First-principles data

crystal, symmetry, case, method, remark, result
MgGeSb2, "P3m1, #156", "(11-20)-oriented surface, d_slab = 4.4 Å", DFT (PBEsol), -, surface energy γ 0.32 J m⁻²
Mg2Cd3S5, "R3m, #160", "Ag substitutional on Mg (Ag_Mg) (site 1 of 2), site fraction 1/8", AM05, doubtful: it includes the strain energy of another functional's geometry, ΔE_sub 3.62 eV
Ba2DyNbO6, Fm-3m, -, DFT (PBEsol), -, spin polarization near the Fermi level -99.90 %; largest atomic spin magnetic moment 4.831 Bohr magnetons
Mg5Zn4Al4, "I4/m, #87", -, PET-OMAD-S (machine-learned potential), -, K_0 55 GPa